When Be2Si2AsP3 (Pm) is calculated with vdW-DF-cx, the density of states N(E) averaged over approximately E_F ± 0.4 eV is 0.072 states/eV per atom and the ΔE_mix vs. R3m BeSiP2 and R3m BeSiAs2 is 13.88 meV atom⁻¹.
We ran PBE on Nb_Hf (site 2 of 2) in Hf3Zr2C5 (C2/m) (1 in 9) and found that its density of states N(E) averaged over approximately E_F ± 0.4 eV is 0.165 states/eV per atom.
We ran PBE+D3(BJ) on I substituting for Te in InNbSe2Te2 (P2/m) (12.5% I) and found that its density of states N(E) averaged over approximately E_F ± 0.4 eV is 0.404 states/eV per atom.
When neutral V_Sb in cuprostibite (dicopper antimonide) (24-atom cell) is calculated with PBEsol, the density of states N(E) averaged over approximately E_F ± 0.4 eV is 0.311 states/eV per atom.
We ran LDA on neutral V_S (next to 1 Ge and 2 Si) in SnSiGe2S4Se4 (Pm) (24-atom cell) (remark: doubtful) and found that its density of states N(E) averaged over approximately E_F ± 0.4 eV is 0.143 states/eV per atom.
When O_N (site 1 of 3) in ZrTi4N5 (Immm) (10% O) is calculated with r2SCAN, the density of states N(E) averaged over approximately E_F ± 0.4 eV is 0.401 states/eV per atom.
When neutral V_Ru in RuCu2Al6 (P-3m1) (36-atom cell) is calculated with WC, the density of states N(E) averaged over approximately E_F ± 0.4 eV is 0.361 states/eV per atom.
We ran PBEsol on B_C in triiron carbide (Fe3C) (Pnma) (25% B) and found that its density of states N(E) averaged over approximately E_F ± 0.4 eV is 0.973 states/eV per atom, its spin polarization near the Fermi level is -3.88 %, its total spin moment m_s of the cell is 20.28 Bohr magnetons and its largest local spin magnetic moment μ_spin is 1.880 Bohr magnetons.